r2SCAN+rVV10 on rescaled rev-vdW-DF2 geometries run on Ta_Si defect 3.0 Å beneath the Co/Si-terminated (100) surface of CoSi (remark: the same calculation in rev-vdW-DF2 missed its lab check on pure metals; the slab may have a lower magnetic state) finished: segregation energy (from the like site 4.4 Å deep, negative if this site is favored) = -0.10 eV
r2SCAN + T-matrix and Boltzmann transport run on beta-gallia (#12), point defect H_{O}, threefold (two tetrahedral Ga neighbors) O site, charge +1, no free-carrier scattering, 1e20 defects/cm³ (remark: this method missed its lab check on dopants that give free carriers; the longest shear waves are probably too slow) finished: mean phonon-defect scattering rate from the mass change alone (1 THz) = 0.0033 ns⁻¹
HISS run on sinoite (disilicon dinitride oxide), point defect V_{Si}, net spin 0 μB at charge -2 and 1 μB at charge -3, in a metastable form at charge -2 (remark: this method missed its lab check) finished: transition level above valence band (-2/-3) = 3.98 eV, transition level below conduction band (-2/-3) = 3.45 eV
binary-encounter-Bethe (BEB) theory on Hartree-Fock orbitals with an ωB97M-V threshold run on gaseous SnH2Et, name: ethyldihydridotin (remark: not checked against measurements) finished: total electron-impact ionization cross section at 8 eV = 0.0496 Å², total electron-impact ionization cross section at 10 eV = 0.450 Å², total electron-impact ionization cross section at 12 eV = 1.02 Å², total electron-impact ionization cross section at 15 eV = 2.36 Å², total electron-impact ionization cross section at 20 eV = 4.92 Å², total electron-impact ionization cross section at 30 eV = 8.26 Å²
r2SCAN-D4//ωB97X-D3(BJ) run on gas-phase DEA channel TaF3(NH2) + e⁻ → TaF3 + NH2⁻ (remark: not checked against measurements) finished: thermochemical threshold energy at 0 K = 3.31 eV
rev-vdW-DF2 in Quantum ESPRESSO on VASP's geometries run on a bilayer of MoSSe (Se-Mo-S from the bottom) on WSe2 in AbA BaB stacking, sites lettered from the bottom, anions in capitals, strained to a common lattice (remark: not checked against measurements; a Janus layer's step is sensitive to this code's pseudopotentials) finished: electrostatic potential step (vacuum above minus below) = -707.8 mV
PBE0-D3(BJ)//ωB97X-D3(BJ) run on gas-phase dissociative ionization e⁻ + RuMeF2 → RuMeF⁺ + F + 2 e⁻ (remark: not checked against measurements) finished: thermochemical threshold energy at 0 K = 13.03 eV
ωB97M-V//r2SCAN+rVV10 run on CF2 adsorbed on a free monolayer of WSe2, coverage 0.66 per nm², intact (remark: not checked against measurements) finished: adsorption energy (negative if bound) = -0.16 eV
HSE06 on r2SCAN geometries run on amorphous In-Ga-Zn oxide (In:Ga:Zn = 3:1:1), Zn atom (bonded to 5 O; to 4 O without the defect; 3.72 Å from the defect) at an O vacancy holding one H (charge +1; as H on metal; the missing O was bonded to 2 In and 1 Zn; nearest metals In at 1.8 Å, Zn at 1.9 Å, In at 2.1 Å, In at 3.3 Å and Zn at 3.4 Å) (remark: such values missed their lab check; a learned potential made the glass; includes a lasting rearrangement of the glass) finished: quadrupole coupling C_Q of ⁶⁷Zn = -17.6 MHz
PBEsol + Boltzmann transport run on F-covered fcc Al(111), 8.1 F atoms nm⁻², random deposition followed by annealing, mean of 2 samples, 111 Å² surface cell (remark: the same calculation in r2SCAN missed its lab check) finished: diffuseness 1 - p of electron scattering (share of drift momentum lost, 0 if specular) = 0.832, added resistivity times thickness per surface of a thick film = 7.43 μΩ cm nm
r2SCAN + T-matrix and Boltzmann transport run on MgO (magnesia), point defect As_{Mg}, charge +1, no free-carrier scattering, 1e20 defects/cm³ (remark: this method missed its lab check on dopants that give free carriers) finished: mean phonon-defect scattering rate from the mass change alone (2 THz) = 0.50 ns⁻¹, mean phonon-defect scattering rate from the mass change alone (3 THz) = 4.0 ns⁻¹, mean phonon-defect scattering rate from the mass change alone (4 THz) = 28 ns⁻¹, mean phonon-defect scattering rate from the mass change alone (6 THz) = 160 ns⁻¹, mean phonon-defect scattering rate from the mass change alone (8 THz) = 35 ns⁻¹, mean phonon-defect scattering rate from the mass change alone (12 THz) = 19 ns⁻¹
HSE06 on r2SCAN geometries run on gallium zinc oxide (amorphous, 2 Ga per 1 Zn), O atom (bonded to 3 Ga at 1.81 to 1.97 Å), defect-free, quenched sample 2 (remark: such values missed their lab check; a learned potential made the glass) finished: quadrupole coupling C_Q of ¹⁷O = 4.81 MHz